{"formula": "H interstitial in low-density amorphous InGaZnO4 (4.75 g/cm³)", "case": "charge state -1, H bonded to In (1.80 Å), closest O 2.76 Å away from H", "xc": "r²SCAN", "remark": "a learned potential made the glass; this method's wavenumbers just missed their lab check", "highest-frequency H vibrational mode (harmonic) [cm^-1]": 1501, "Bader charge of the hydrogen atom [e]": -0.44}
{"formula": "orthorhombic N5Ta3", "case": "zirconium substituting for tantalum, Wyckoff position 4c, coordinated by 6 N at an average distance of 2.08 Å", "xc": "r2SCAN with HSE06 band edges", "remark": "less sure for a partly filled d or f shell; this method missed its lab check", "trap level Et − Ev (3+/-) [eV]": 0.66, "trap depth Ec − Et (3+/-) [eV]": 1.61}
{"formula": "[SbF(OH)4]2− in water", "case": "distorted square pyramid, spin multiplicity 1", "xc": "B3LYP-D4/C-PCM with no outer waters", "O–H bond length for the most positively charged H [Å]": 0.972, "E_ZPE [kJ mol⁻¹]": 130.0, "coordination number of Sb": 5}
{"formula": "diamond cubic Si", "sg": "Fd-3m", "case": "N migration by the vacancy mechanism, path: the lowest for long-range travel, on Si's site, paired with a vacancy of Si, charge 0", "xc": "HSE", "remark": "the same calculation in r2SCAN missed its lab check", "lowest eigenvalue of the saddle-point elastic dipole tensor relative to the orientation-averaged ground state (positive for lattice expansion) [eV]": -9.7, "ΔP2 (ΔP1 ≤ ΔP2 ≤ ΔP3), principal values of the saddle-point elastic dipole minus the orientation-averaged ground-state dipole, positive = expansive [eV]": 9.9, "largest principal value of the saddle-point elastic dipole tensor relative to the orientationally averaged ground-state dipole tensor (positive for lattice expansion) [eV]": 24.7}
{"formula": "AlN (wurtzite), La content 16.7% of cation sites", "case": "(0001) thin film under 0% biaxial strain, one quasirandom Al40La8N48 supercell", "xc": "r2SCAN+rVV10", "remark": "not checked against measurements", "clamped static relative permittivity perpendicular to the c axis": 11.21, "low-frequency dielectric constant for E ∥ c, clamped cell": 13.10}
{"formula": "zincblende Al0.83Sc0.17N with 2.08% Gd cation substitution", "case": "fully relaxed, single Al39Sc8GdN48 SQS", "xc": "DFT-LDA", "remark": "not checked against measurements", "total energy relative to the wurtzite structure [meV per formula unit]": 72.8}
{"formula": "3C-CSi", "case": "tungsten substituting for carbon, +4 charge state, W relaxes to an interstitial-like position next to the vacated site, phonon scattering by free carriers not included", "xc": "PBEsol (partly with r2SCAN force constants) + T-matrix and Boltzmann transport", "remark": "the same calculation in r2SCAN missed its lab check on dopants that give free carriers; the defect's scattering is probably a little low; may not be converged in the phonon mesh; rough, as it's largely extrapolated to long waves", "300 K lattice thermal conductivity at a defect density of 1E21 cm-3 [W/mK]": 25.6}
{"formula": "gaseous BMeCl", "case": "name: chloro(methyl)boron", "xc": "CCSD(T)//ωB97X-D3(BJ)", "IE_ad [eV]": 6.69}
{"formula": "the aqueous reaction H3PO4 + Nb(O)(OH)2(ONb(O)(OH)2) → P(O)(OH)2(ONb(O)(OH)2) + Nb(O)(OH)3", "case": "undissociated molecules at 1 mol/L in pure water, no explicit solvent", "xc": "r2SCAN-D4/SMD//B3LYP-D4", "remark": "checked against only a few measurements", "change in Gibbs energy on reaction at 25 °C [kJ mol⁻¹]": 3.5}
{"formula": "the gas-phase reaction Ti(NMe2)4 + H2 → TiH(NMe2)3 + HNMe2", "xc": "PBE0-D3(BJ)", "remark": "not checked against measurements", "reaction enthalpy at 298 K [kJ mol⁻¹]": 86.0, "reaction entropy ΔSr (298 K, 1 bar) [J/(mol K)]": 47}
{"formula": "amorphous Ta2O5 film surface with an areal OH density of 4.7/nm²", "case": "bis(ethylcyclopentadienyl)ruthenium adsorbed on a full inhibitor layer of trimethoxy(propyl)silane (bound by Si(nPr)(OMe)3 + H* → SiC5H13O2* + CH4O; 1.6 per nm²), slab cell with a surface area of 1.27 nm²", "xc": "transition-state theory on r2SCAN+rVV10", "remark": "not checked against measurements; one patch of a glass that a learned potential made; the slab has a lower form; with estimated vibrations", "Arrhenius desorption activation energy of the intact molecule at 250 °C [eV]": 0.81, "log10 of the prefactor of molecular desorption in s⁻¹ at 250 °C": 18.2, "log10 of the molecular desorption rate constant in s⁻¹ at 150 °C": 8.5, "log10 of the molecular desorption rate constant in s⁻¹ at 250 °C": 10.4, "log10 of the molecular desorption rate constant in s⁻¹ at 350 °C": 11.7}
{"formula": "a-SiCN:H (39 at.% H, Si36N22C28H54)", "case": "one HF molecule, at rest in the deepest energy well of a single cell, centered 1.76 Å from the closest atom of the undisturbed matrix, with a closest contact of 1.41 Å between H and N", "xc": "r2SCAN+rVV10", "remark": "the glass is a bond-switching model; for the intact gas, which may also react with the glass", "highest harmonic vibrational wavenumber of the guest in the rigid glass [cm^-1]": 1580, "harmonic vibrational frequency of the guest's 2nd highest mode with the glass atoms frozen [cm^-1]": 1210, "3rd largest harmonic wavenumber of the guest species with the host immobilized [cm^-1]": 1180, "4th highest guest harmonic frequency in the frozen-host approximation [cm^-1]": 330, "5th highest guest harmonic frequency in the frozen-host approximation [cm^-1]": 150, "6th highest guest harmonic frequency in the frozen-host approximation [cm^-1]": 110}
{"formula": "low quartz (O2Si)", "case": "complex formed by a missing silicon atom and hydrogen in an interstitial position, charge 0, spin 1/2, about C1 symmetry, nucleus: Si with 4 O at 1.60 to 1.61 Å, 4.09 Å from the atom with the most spin", "xc": "DD-PBE0 on HSE06 geometries", "remark": "the isotropic part lacks core polarization", "²⁹Si a_iso [MHz]": -0.24, "axial spin-dipolar term b of the ²⁹Si A-tensor (A∥ = a_iso + 2b) [MHz]": -0.24}
{"formula": "zinc-blende AlAs", "sg": "F-43m", "case": "interstitial Mg, charge +2, no free-carrier scattering", "xc": "HSE06 (partly with r2SCAN force constants) + T-matrix and Boltzmann transport", "remark": "the same calculation in r2SCAN missed its lab check on dopants that give free carriers; the defect's scattering is probably a little low", "300 K lattice thermal conductivity at a defect density of 1E17 cm-3 [W/mK]": 99.9, "κ_lat(300 K) at a defect concentration of 1×10¹⁸ cm⁻³ [W/mK]": 98.4, "κL at 300 K with 1 × 10¹⁹ defects/cm³ [W/mK]": 86.7, "κph (T = 300 K, N_def = 1 × 10²⁰ cm⁻³) [W/mK]": 52.4, "300 K lattice thermal conductivity at a defect density of 1E21 cm-3 [W/mK]": 23.0}
{"formula": "indium zinc oxide (amorphous, 1 In per 1 Zn)", "case": "In atom (bonded to 5 O at 2.09 to 2.19 Å), defect-free quenched configuration #3", "xc": "r²SCAN", "remark": "such values missed their lab check, which had only other elements; a learned potential made the glass; the sign means little, as η is near 1", "¹¹⁵In quadrupolar coupling constant C_Q [MHz]": 142, "EFG asymmetry parameter η": 0.90}
{"formula": "AlN(0001) fully covered by NH2 and NH3 in a 3:1 ratio, one per top Al site", "case": "reaction N-H* + HfCp(NMe2)3 → N-Hf(NMe2)3* + CpH (HfCp(NMe2)3 = (cyclopentadienyl)tris(dimethylamido)hafnium), slab cell with a surface area of 1.00 nm²", "xc": "r2SCAN+rVV10", "remark": "the polar slab has an unscreened field", "q_Bader of the reacting Hf atom at the transition state [e]": 2.39}